Computed values

orthorhombic BaGdCuSeS2 in Cmcm
functional: r²SCAN+rVV10
hole mass (along a): 0.51 m_e
hole mass (along c): 1.3 m_e
hole mass (along b): 2.9 m_e

monoclinic NH5VSe2O7 in P2_1/m
functional: r²SCAN+U
hole mass (at 6° from c): 7.2 m_e
hole mass (along b): 17 m_e
hole mass (at 6° from the normal to the bc plane): 22 m_e

rhombohedral Li3Y3USe8 in R-3m
functional: r²SCAN+rVV10
hole mass (in the ab plane): 11 m_e
hole mass (along c): 29 m_e

orthorhombic KO4H4F in Pbca
functional: r2SCAN
hole mass (along a): 15 m_e

monoclinic (H3O)Sc(H5O2)F5·2H2O in Pc
functional: r²SCAN+rVV10
hole mass (along c): 5.8 m_e
hole mass (normal to the bc plane): 21 m_e
hole mass (along b): 39 m_e

tetragonal NH4InCl4 in I4_1/a
functional: r²SCAN+rVV10
hole mass (in the ab plane): 9.8 m_e
hole mass (along c): 12 m_e

monoclinic Ca2NiNb2O8 in C2/c
functional: r²SCAN+U
hole mass (at 8° from the normal to the ab plane): 2.2 m_e
hole mass (at 8° from a): 6.4 m_e
hole mass (along b): 15 m_e

orthorhombic lead bismuth oxyiodide (PbBiO2I) in Cmcm
functional: r2SCAN
hole mass (along c): 0.55 m_e
hole mass (along b): 2.8 m_e
hole mass (along a): 3.5 m_e

C10H8I2N2Pd in C2/c
functional: r²SCAN+rVV10
hole mass (along c): 1.4 m_e

monoclinic TlUO2(HSeO3)(SeO3) in P2_1/c
functional: r2SCAN
hole mass (at 16° from the normal to the ab plane): 2.5 m_e
hole mass (at 16° from a): 9.3 m_e
hole mass (along b): 26 m_e

monoclinic Ba2Ag2CuMgF14 in C2/c
functional: r2SCAN
hole mass (along a): 45 m_e

RbCaIBr2 in P4mm
functional: r²SCAN+rVV10
hole mass (in the ab plane): 3.5 m_e
hole mass (along c): 0.84 m_e

monoclinic Na2CoPt2O6 in C2/m
functional: r²SCAN+U
hole mass (at 16° from [10−1]): 4.0 m_e
hole mass (along b): 7.2 m_e
hole mass (at 13° from [101]): 17 m_e

monoclinic K3LiHf2S6 in C2/m
functional: r2SCAN
hole mass (along a): 0.71 m_e
hole mass (along b): 0.75 m_e
hole mass (normal to the ab plane): 5.7 m_e

Fe2CrO5 in C2/c
functional: r²SCAN+U
hole mass (along b): 3.3 m_e
hole mass (at 10° from the normal to the ab plane): 5.0 m_e
hole mass (at 10° from a): 14 m_e

triclinic Li2CaUCl8 in P-1
functional: r²SCAN+U
hole mass (at 10° from c): 26 m_e

triclinic C6H11Cl2N3O10 in P-1
functional: r²SCAN+rVV10
hole mass (at 24° from a): 42 m_e

orthorhombic Rb2MgSe2 in Ibam
functional: r²SCAN+rVV10
hole mass (along c): 1.2 m_e
hole mass (along b): 1.6 m_e
hole mass (along a): 7.3 m_e

tetragonal Li4SBr2 in P4_122
functional: r2SCAN
hole mass (in the ab plane): 14 m_e
hole mass (along c): 1.9 m_e

Ba3PbTe4 in Pmmm
functional: r²SCAN+rVV10
hole mass (along b): 0.72 m_e
hole mass (along c): 0.95 m_e
hole mass (along a): 0.99 m_e

monoclinic Ba2TcF8 in C2/m
functional: r2SCAN
hole mass (at 4° from c): 12 m_e

LaAsO4 in I41/a
functional: r2SCAN
hole mass (in the ab plane): 6.2 m_e
hole mass (along c): 7.1 m_e

tetragonal MgCoGaO4 in P4_122
functional: r²SCAN+U
hole mass (in the ab plane): 3.8 m_e
hole mass (along c): 9.2 m_e

orthorhombic CsCdNpTe3 in Cmcm
functional: r²SCAN+rVV10
hole mass (along a): 0.27 m_e
hole mass (along c): 3.2 m_e
hole mass (along b): 5.2 m_e

monoclinic CaFeF5 in P2_1/c
functional: r²SCAN+U
hole mass (along b): 4.1 m_e
hole mass (at 2° from the normal to the bc plane): 23 m_e

tetragonal CaAg2O4 in I4_1/a
functional: r2SCAN
hole mass (in the ab plane): 3.7 m_e
hole mass (along c): 7.7 m_e

Na3CuSe2 in R-3c
functional: r²SCAN+rVV10
hole mass (in the ab plane): 2.3 m_e
hole mass (along c): 1.1 m_e

monoclinic AgSbAsO6 in C2/c
functional: r2SCAN
hole mass (at 3° from [10−1]): 1.1 m_e
hole mass (along b): 1.5 m_e
hole mass (at 24° from the normal to the bc plane): 2.1 m_e

Tb3YN4 in Cmmm
functional: r2SCAN
hole mass (along c): 0.48 m_e
hole mass (along a): 0.48 m_e
hole mass (along b): 0.49 m_e

monoclinic CsNaThO3 in P2_1/m
functional: r2SCAN
hole mass (at 3° from the normal to the bc plane): 3.0 m_e
hole mass (along b): 7.5 m_e
hole mass (at 3° from c): 13 m_e

orthorhombic Sr3AlSb3 in Pnma
functional: r²SCAN+rVV10
hole mass (along b): 0.19 m_e
hole mass (along c): 0.89 m_e
hole mass (along a): 0.99 m_e

monoclinic Cu2CdSiSe2S2 in C2
functional: r2SCAN
hole mass (at 17° from the normal to the ab plane): 0.71 m_e
hole mass (along b): 0.94 m_e
hole mass (at 17° from a): 1.8 m_e